First-principles data

compound, symmetry, method, remark, highest phonon wavenumber at q = 0 (without LO–TO splitting) [1/cm]
lanthanum yttrium selenide (La4YSe5), "I4/m, #87", DFT (PBEsol), without LO-TO splitting, 194
HfTa5Mo4 intermetallic, "P4/mmm, #123", DFT (PBEsol), without LO-TO splitting, 243